First-principles data

Ti6C2O (#162) by linear response in PBEsol -> electron-phonon coupling parameter λel-ph 0.64
lithium manganese sulfide LiMnS2 (#123) by r2SCAN meta-GGA -> ΔEf -1.05 eV atom⁻¹
indium gallium sulfide InGaS2 (#11) by r²SCAN+rVV10 -> ΔEf -0.71 eV atom⁻¹
Sc2N (P-3m1) by r2SCAN meta-GGA -> crystallographic density Dx 3.57 g/cm3, E_compound − E_competing phases 50 meV atom⁻¹, atomization energy per atom 5.70 eV atom⁻¹, DOS at the Fermi level 0.44 per eV per atom
cesium silver oxide CsAgO2 (#63) by G0W0 with spin-orbit coupling -> calculated band gap Eg 3.38 eV
Ba2YPaO6 (Fm-3m) by r2SCAN meta-GGA (remark: or more) -> lightest principal electron mass 50 m0, electron effective mass in the heaviest direction 50 m0
indium niobium molybdenum sulfide In4NbMoS4 (#187) by vdW-DF3-opt2 -> crystallographic density Dx 5.92 g/cm3, E_compound − E_competing phases 40 meV atom⁻¹, DOS at the Fermi level 0.48 per eV per atom
magnesium platinum silicide MgPtSi (#216) by DFT (PBEsol) -> net spin moment 0.00 μ_B/atom
Na2Al2O(BO3)2 (#163) by r²SCAN, of the electrons alone, at long wavelengths -> optical birefringence 0.078, refractive index (RI) 1.550
KCaICl2 (#63) by r²SCAN+rVV10 -> vertical energy spacing from the valence band edge to the next band below 0.11 eV, smallest splitting between the lowest and next conduction bands near the conduction band minimum 0.03 eV, minimum splitting between the top two valence bands near the VBM 0.00 eV, magnitude of the exchange splitting of the conduction band edge 0.00 eV, splitting between the spin-up and spin-down valence band maxima 0.00 eV, average effective mass of the heavier carrier 1.05 m0
cesium thallium indium chloride Cs2TlInCl6 (#14) by r2SCAN meta-GGA -> ε_elec from r2SCAN 3.13
potassium cadmium zinc antimonide K3Cd2ZnSb3 (#63) by r²SCAN+rVV10 -> crystallographic density Dx 4.38 g/cm3, E_compound − E_competing phases 21 meV atom⁻¹, atomization energy per atom 2.21 eV atom⁻¹
Y-Ir-In compound Y2IrIn8 (#123) by PBEsol with the coupling to phonons -> linear specific heat coefficient 13.17 mJ/(mol K²)
Au-Cd compound AuCd3 (#221) by r2SCAN meta-GGA -> net spin moment 0.00 μ_B/atom
zirconium titanium sulfide ZrTi2S6 (#12) by derived from perturbation theory for the dielectric response (r²SCAN) -> largest principal value of Z*(Zr) 9.52 e, maximum principal refractive index n_max 3.92
RbLu2F7 (I-4m2) by r2SCAN meta-GGA -> volume per atom 17.8 Å^3/atom
TaHgPbBi (P4/nmm) by PBEsol with the coupling to phonons -> linear specific heat coefficient 9.90 mJ/(mol K²)
K2Bi2Ta2WO12 (#7) by r²SCAN with spin-orbit coupling -> Rashba contribution to the spin texture at the conduction band edge (r2SCAN) 50 %, proportion of conduction band edge spin polarization along one axis, r2SCAN meta-GGA 100 %, overall weight of one spin axis in the CB-edge spin texture with the r2SCAN meta-GGA 100 %, valley splitting energy at the top of the valence band with the r2SCAN meta-GGA 0.000 meV
rubidium tin oxide Rb2Sn2O3 (#166) by a calculation of effective masses (r²SCAN on HSE06's structure, without spin-orbit coupling) -> effective hole mass mh* along the direction of smallest mass 0.25 m0, highest hole effective mass in any crystal direction 0.37 m0, vertical energy spacing from the valence band edge to the next band below 2.34 eV, smallest splitting between the lowest and next conduction bands near the conduction band minimum 0.00 eV, minimum splitting between the top two valence bands near the VBM 2.24 eV
Li2BaGeSe4 (#121) by r2SCAN meta-GGA -> static dielectric constant 9.2
Re-Ni compound Re3Ni (#194) by r2SCAN meta-GGA -> net spin moment 0.00 μ_B/atom
RbTl3I4 (Pm-3m) by r²SCAN+rVV10 -> volume per atom 43.5 Å^3/atom
Cd3ZnGe4O12 (#146) by DD-r²SCANH with spin-orbit coupling -> calculated band gap Eg 4.58 eV
yttrium scandium germanide YSc3Ge4 (#25) by r²SCAN, from the Fermi surface -> average plasma frequency 3.87 eV
ScSiTe3 (#148) by HSE06 hybrid DFT -> calculated minimum direct band gap 1.80 eV
actinium silver telluride AcAgTe2 (#113) by HSE06 hybrid DFT -> calculated band gap Eg 1.82 eV
KAu3S2 (P-3m1) by r2SCAN meta-GGA -> static dielectric constant 13.4
layered antiperovskite Na4OI2 by DD-r²SCANH with spin-orbit coupling -> calculated band gap Eg 5.16 eV
Ca2PdH6 (Fm-3m) by r2SCAN meta-GGA -> ΔEf -0.45 eV atom⁻¹
aluminium orthophosphate (#82) by HSE06 hybrid DFT -> net spin moment 0.00 μ_B/atom
barium magnesium phosphide BaMg4P (#63) by r2SCAN meta-GGA -> net spin moment 0.00 μ_B/atom
sodium tantalum niobium selenide NaTaNbSe4 (#156) by r²SCAN, from the Fermi surface -> average plasma frequency 2.32 eV